Calculated properties

formula; space group; case; theory; remark; result; experiment
Ga5PAs4; R3m, #160; +1% biaxial strain in the (0001) plane; PBE+D3(BJ); -; conduction-band effective mass 0.04 m_0; -
1T-TaSe2; P-3m1, #164; -; optB88-vdW; -; lowest ω_opt(Γ) (< 0 if imaginary) 143.3 cm^-1; -
LaBiFe2O6; R3; -; PBE; -; E_f -1.82 eV per atom; -
MgCdW2O6; Pmn2_1, #31; -; PBEsol; -; "a 7.204 angstrom; lattice parameter b 5.429 angstrom; lattice parameter c 5.532 angstrom; mass density 9.216 g cm⁻³; mean distance to the closest neighbouring atom 2.022 angstrom; shortest bond length from Mg to its first coordination sphere 1.995 angstrom"; -
CoNiSi2; Pmm2, #25; +4.5% shear strain between [001] and [010]; PBE; -; total magnetic moment per atom 0.08 Bohr magnetons per atom; -
Li2NbBiO6; R-3, #148; -; PBE; doubtful: it includes the strain energy of another functional's geometry; E_f -1.86 eV per atom; -
GeSiN2O; Cc; -; PBE; -; conduction-band effective mass 0.42 m_0; -
CoSi; F-43m; -; rSCAN; -; cell volume per atom 16.2 Å³ per atom; -
BSb; P6_3/mmc, #194; -; SevenNet-0 (machine-learned potential); doubtful: it includes the strain energy of another functional's geometry; E_f 0.94 eV per atom; -
Y2AuAlTe5; P3m1, #156; +2.4% biaxial strain in the (10-10) plane, other dimensions held; rev-vdW-DF2; -; "D(E) averaged from about 0.2 eV below to about 0.2 eV above E_F 0.241 states/eV per atom; E(ε) − E(0) 6.029 meV per atom; avg. in-plane stress (+ = tension) 1.161 GPa"; -
IrCo6; Cmcm, #63; -; r2SCAN; -; "D(E) averaged from about 0.4 eV below to about 0.4 eV above E_F 0.864 states/eV per atom; spin polarization ratio near the Fermi energy -65.81 %; maximum atom-resolved spin moment 1.957 Bohr magnetons"; -
Sn3N4; P6_3, #173; -; PET-OMAD-S (machine-learned potential); -; "polycrystalline transverse sound velocity 2.447 km s⁻¹; θ_D from elastic constants 321.5 K"; -
Hf2TiC2O; I4/mmm, #139; on the lattice of Hf2TiN2O; r2SCAN; -; D(E) averaged from about 0.2 eV below to about 0.2 eV above E_F 0.292 states/eV per atom; -
PtCoNi2Ge2Si2; Pm, #6; -; PET-OMat-S (machine-learned potential); -; cell volume per atom 13.6 Å³ per atom; -
SnSi7C8; Cm, #8; +1.5% shear strain between [001] and [010]; GFN1-xTB (tight binding); -; conduction-band effective mass 0.59 m_0; -
BaPd2As2; P4/mmm, #123; -; PBE; doubtful: it includes the strain energy of another functional's geometry; E_f -0.75 eV per atom; -
BN; Fmm2, #42; +2.4% uniaxial strain along [100]; rev-vdW-DF2; -; conduction-band effective mass 0.49 m_0; -
monoclinic Sr2FeWO6; -; -; PBE+U; -; "a 5.762 angstrom; lattice parameter b 5.781 angstrom; lattice parameter c 9.815 angstrom; lattice angle β of the conventional cell 125.9 degrees"; a = 5.65, c = 7.94 Å (double perovskite, on the paper's own axes)
AlB2P3; Cmc21; at 16 GPa; PET-OMat-S (machine-learned potential); -; cell volume per atom 12.8 Å³ per atom; -
CoFe; Cmmm, #65; at 2 GPa; PBE; -; total magnetic moment per atom 2.19 Bohr magnetons per atom; CoFe (ordered CsCl type, Pm-3m) at ambient pressure: saturation moment per atom 2.5 μB (298 K, atomically ordered, approximate value)
ZrSnSSe3; -; nanosheet, +3.6% uniaxial strain along a shortest lattice vector, other dimensions held; HSE03; -; electron affinity (EA) 6.38 eV; -
PtTi; P4/mmm, #123; on the lattice of PtFe; TPSS; -; D(E) averaged from about 0.4 eV below to about 0.4 eV above E_F 1.056 states/eV per atom; -
SnSi4C5; I-4m2; +3.38% shear strain between [110] and [001]; GFN1-xTB (tight binding); -; conduction-band effective mass 0.45 m_0; -
GeSe; -; nanosheet; PBE; -; mean 2D Young's modulus 24.92 N/m; -